Computed values

## Li-doped SnO (10^18.7 cm⁻³) grown at 520 °C with an anion share of 1
VASP (PBEsol) results
remark: an upper limit
log10 of the compensating charge concentration in cm⁻³: 12

## Na-doped SnS (10^19.7 cm⁻³) grown at 280 °C with an anion share of 1
VASP (PBEsol) results
remark: an upper limit
log10 of the compensating charge concentration in cm⁻³: 12

## Ta-doped MoSe2 (10^20.7 cm⁻³) grown at 1100 °C with an anion share of 0.55
VASP (PBEsol with hybrid band edges) results
remark: an upper limit
log10 of the compensating charge concentration in cm⁻³: 12

## GeSi:In (25% Si, N_In = 10^19.45 cm⁻³, T_growth = 425 °C)
Our DFT code (r²SCAN) results
remark: an upper limit
log10 of the compensating charge concentration in cm⁻³: 12

## Nb-doped WS2 (10^20.6 cm⁻³) grown at 675 °C with an anion share of 0.1
Our DFT code (r²SCAN) results
remark: an upper limit
log10 of the compensating charge concentration in cm⁻³: 12

## magnesium-doped CuAlO2 with a dopant concentration of 10^20.1 cm⁻³, annealed at 500 °C after growth at 500 °C, an anion share of 1, a copper share of 0.5 and a hydrogen partial pressure of 10^−2 bar
Our DFT code (r²SCAN) results
remark: hydrogen from H2 or its compound with the anion, whichever gives it the lower chemical potential; an upper limit
log10 of the compensating charge concentration in cm⁻³: 12

## 4H-SiC co-doped with Al (10^17.5 cm⁻³) and Sn (10^17.2 cm⁻³) and grown at 1700 °C with an anion share of 1
Our DFT code (r²SCAN) results
remark: an upper limit
log10 of the compensating charge concentration in cm⁻³: 12

## B-doped diamond (C) with N_B = 10^20.1 cm⁻³ and T_growth = 1700 °C
Our DFT code (r²SCAN) results
remark: an upper limit
log10 of the compensating charge concentration in cm⁻³: 12

## Nb-doped WSe2 (10^20.65 cm⁻³) grown at 1100 °C with an anion share of 0.52
HSE06 defect energies with mass action results
remark: an upper limit
log10 of the compensating charge concentration in cm⁻³: 12

## germanium (dopant: gallium, concentration: 10^19 atoms/cm³, growth temperature: 1000 °C)
VASP (PBEsol with hybrid band edges) results
remark: an upper limit
log10 of the compensating charge concentration in cm⁻³: 12

## Tl-doped SnS (10^18.75 cm⁻³) grown at 300 °C with an anion share of 1
Our DFT code (r²SCAN) results
remark: an upper limit
log10 of the compensating charge concentration in cm⁻³: 12

## GeSi:Ga (10% Si, N_Ga = 10^19.55 cm⁻³, T_growth = 650 °C)
VASP (PBEsol) results
remark: an upper limit
log10 of the compensating charge concentration in cm⁻³: 12

## Be-doped BP (10^19 cm⁻³) grown at 900 °C with an anion share of 0
Our DFT code (r²SCAN) results
remark: an upper limit
log10 of the compensating charge concentration in cm⁻³: 12

## GeO2 doped to 10^15.5 cm⁻³ with aluminum and grown at 700 °C in 10^−4 bar of hydrogen with the anion chemical potential a fraction 1 of the way from the anion-poor to the anion-rich limit
VASP (PBEsol) results
remark: hydrogen from H2 or its compound with the anion, whichever gives it the lower chemical potential; an upper limit
log10 of the compensating charge concentration in cm⁻³: 12

## CuGaSe2 with 27% CuGaS2, doped with 10^18 cm⁻³ Na, grown at 950 °C with anion share 1 and copper share 0.9
HSE (33% exact exchange) defect energies with mass action results
log10 of the compensating charge concentration in cm⁻³: 17.39
chemical-potential supersaturation: -0.0906 eV

## silicon (dopant: gallium, concentration: 10^17.5 atoms/cm³, growth temperature: 720 °C)
VASP (PBEsol with hybrid band edges) results
remark: an upper limit
log10 of the compensating charge concentration in cm⁻³: 12

## N-doped Cu2O (10^15 cm⁻³) grown at 1000 °C with an anion share of 1
VASP (PBEsol with hybrid band edges) results
log10 of the compensating charge concentration in cm⁻³: 19.6
chemical-potential supersaturation: -0.111 eV

## Be-doped GaAs (10^18.7 cm⁻³) grown at 900 °C with an anion share of 0
Our DFT code (r²SCAN) results
remark: an upper limit
log10 of the compensating charge concentration in cm⁻³: 12

## CuI, doped with 10^19 cm⁻³ Li, grown at 150 °C with anion share 0.85
HSE (33% exact exchange) defect energies in mass action results
remark: an upper limit
log10 of the compensating charge concentration in cm⁻³: 12

## As-doped ZnTe (10^16.75 cm⁻³) grown at 750 °C with an anion share of 0.35
HSE (33% exact exchange) defect energies in mass action results
remark: an upper limit
log10 of the compensating charge concentration in cm⁻³: 12

## zinc-doped GaAs with a dopant concentration of 10^19.3 cm⁻³, annealed at 550 °C after growth at 720 °C, an anion share of 0.45 and a hydrogen partial pressure of 10^−1 bar
Our DFT code (r²SCAN) results
remark: an upper limit
log10 of the compensating charge concentration in cm⁻³: 12

## thallium-doped SnO with a dopant concentration of 10^15.8 cm⁻³, annealed at 275 °C after growth at 400 °C, an anion share of 1 and a hydrogen partial pressure of 10^−2.5 bar
VASP (PBEsol with hybrid band edges) results
remark: hydrogen from H2 or its compound with the anion, whichever gives it the lower chemical potential; an upper limit
log10 of the compensating charge concentration in cm⁻³: 12

## Be-doped GaP (10^15.6 cm⁻³) grown at 900 °C with an anion share of 0
VASP (PBEsol with hybrid band edges) results
remark: an upper limit
log10 of the compensating charge concentration in cm⁻³: 12

## Be-doped BAs (10^19 cm⁻³) grown at 900 °C with an anion share of 0.4
VASP (PBEsol) results
remark: an upper limit
log10 of the compensating charge concentration in cm⁻³: 12